DFT results

DFT-LDA predicts that AuAg3 (P63/mmc) (remark: doubtful: it includes the strain energy of another functional's geometry) has an enthalpy of formation of 0.00 eV/atom. r2SCAN meta-GGA gives Li2TlRhO4 (P2/m) an enthalpy of formation of -1.30 eV/atom. OFR2 predicts that Mg2ZrTi (P4mm) has an enthalpy of formation of 0.02 eV/atom. PBEsol+D3(BJ) gives Mg3 O2 Se1 (Immm) an enthalpy of formation of -2.02 eV/atom. PET-OMat-S (machine-learned potential) predicts that Al5 N4 Sb1 (I4̄m2) has an enthalpy of formation of -0.97 eV/atom. WC predicts that Hf1 Lu1 N1 O2 (I2₁2₁2₁) (remark: doubtful: it includes the strain energy of another functional's geometry) has an enthalpy of formation of -3.01 eV/atom. r2SCAN meta-GGA predicts that Au1 Cs2 Ga1 H6 (Cm) has an enthalpy of formation of -0.28 eV/atom. TM gives Ca2RuNi2 (Immm) (remark: doubtful: it includes the strain energy of another functional's geometry) an enthalpy of formation of 0.09 eV/atom.